With DD-PBE0 on HSE06 geometries, we obtain for a complex of an O substitutional on N and an interstitial O atom in β-silicon nitride (charge 0, spin 1/2, on the N site with 3 Si at a mean 1.73 Å, about Cs symmetry, nucleus: N with 3 Si at 1.74 Å, 2.63 Å from the atom with the most spin) a ¹⁴N isotropic hyperfine coupling constant of 0.38 MHz, a ¹⁴N dipolar HFCC A_dip (A∥ = A_iso + 2A_dip) of 0.94 MHz, a ¹⁴N NQCC of -2.66 MHz and a ∫(ρ↑ − ρ↓) dV over the atom's Voronoi cell of 0.012 electrons. With DD-PBE0 on HSE06 geometries, we obtain for a Ga vacancy defect in α-gallium nitride (charge -2, spin 1/2, about Cs symmetry, nucleus: N with 3 Ga at 1.84 to 1.85 Å, 3.53 Å from the atom with the most spin, mean of 3 alike) a ¹⁴N isotropic hyperfine coupling constant of 2.24 MHz, a ¹⁴N dipolar HFCC A_dip (A∥ = A_iso + 2A_dip) of 1.37 MHz, a ¹⁴N NQCC of -2.36 MHz and a ∫(ρ↑ − ρ↓) dV over the atom's Voronoi cell of 0.025 electrons. With r2SCAN on HSE06 geometries, we obtain for a Cu substitutional on Si in sinoite (disilicon dinitride oxide) (charge +1, spin 2, about C1 symmetry, nucleus: N with 2 Si at 1.76 Å and 1 Cu at 1.85 Å, 1.85 Å from the atom with the most spin) (remark: in a test radical the isotropic part was over 25% off the all-electron value) a ¹⁴N isotropic hyperfine coupling constant of 16.8 MHz and a ¹⁴N dipolar HFCC A_dip (A∥ = A_iso + 2A_dip) of 5.90 MHz. Calculations on a N self-interstitial in wurtzite aluminum nitride (P6_3mc, #186) (charge +2, spin 1/2, about C1 symmetry, nucleus: N with 4 Al at 1.82 to 1.91 Å, 3.64 Å from the atom with the most spin) with r2SCAN on HSE06 geometries (remark: in a test radical the isotropic part was over 25% off the all-electron value) yield a ¹⁴N isotropic hyperfine coupling constant of 6.05 MHz and a ¹⁴N dipolar HFCC A_dip (A∥ = A_iso + 2A_dip) of 1.70 MHz.